{"formula": "ReB3", "sg": "P-6m2", "xc": "DFT-PBEsol", "theoretical density [g/cc]": 10.91, "signed distance to the hull of all other phases (positive above) [meV/atom]": 19, "electronic DOS g(E_F) [per eV per atom]": 0.16}
{"formula": "CaMo2O4", "sg": "Pnma", "xc": "r2SCAN+U", "theoretical density [g/cc]": 5.89, "signed distance to the hull of all other phases (positive above) [meV/atom]": -45}